| crystal | symmetry | case | functional | remark | result | experiment |
|---|---|---|---|---|---|---|
| NaY2AgSe4 | P2/m | - | HSE06 | - | length of lattice vector a 7.181 Å; cell parameter along the b axis 4.128 Å; cell length c 7.140 Å; ρ 5.204 g/cc; ⟨d_NN⟩ 2.889 Å; interaxial angle β in the conventional cell 109.7 deg | - |
| ZrTa2MoSi2 | Cm | - | r2SCAN | - | length of lattice vector a 8.645 Å; cell parameter along the b axis 5.099 Å; cell length c 6.175 Å; ρ 10.28 g/cc; ⟨d_NN⟩ 2.607 Å; interaxial angle β in the conventional cell 134.1 deg | - |
| Ba2SrMn2O8 | R-3m | -1.5% biaxial strain in the (0001) plane | HSE06 | - | length of lattice vector a 5.601 Å; cell length c 21.29 Å; ρ 5.170 g/cc; ⟨d_NN⟩ 1.878 Å; shortest Ba–neighbor distance in the first coordination shell 2.541 Å; longest Ba–X distance (X = first-shell neighbor) 2.872 Å | - |
| FrCsIn2S4 | C2 | - | r2SCAN | doubtful: two programs disagree under PBEsol | length of lattice vector a 8.116 Å | - |
| Pb3CdTe4 | Pmmm | +1% biaxial strain in the (001) plane | r2SCAN | - | length of lattice vector a 4.573 Å; cell parameter along the b axis 6.541 Å; cell length c 9.000 Å; ρ 7.677 g/cc; ⟨d_NN⟩ 3.168 Å; shortest Cd–neighbor distance in the first coordination shell 3.095 Å | - |
| tetragonal zircon BiVO4 | I41/amd | (001) in-plane biaxial strain of +0.75% | HSE06 | - | length of lattice vector a 7.366 Å; cell length c 6.381 Å; ρ 6.215 g/cc; ⟨d_NN⟩ 1.822 Å; shortest V–neighbor distance in the first coordination shell 1.702 Å; longest V–X distance (X = first-shell neighbor) 1.702 Å | unstrained BiVO4 (dreyerite, I41/amd): density = 6.25 g/cm³ (X-ray); unstrained BiVO4 (zircon, I41/amd): a = 7.3, c = 6.457 Å |
| VAu4 | I4/mmm | +3% biaxial strain in the (001) plane | r2SCAN | - | length of lattice vector a 2.938 Å; cell length c 19.53 Å; ρ 16.52 g/cc; ⟨d_NN⟩ 2.808 Å; shortest Au–neighbor distance in the first coordination shell 2.739 Å; longest Au–X distance (X = first-shell neighbor) 2.939 Å | - |
| Pt3Pd3GeSi2 | P-62m | - | r2SCAN | - | length of lattice vector a 6.445 Å; cell length c 3.703 Å; ρ 12.88 g/cc; ⟨d_NN⟩ 2.446 Å | - |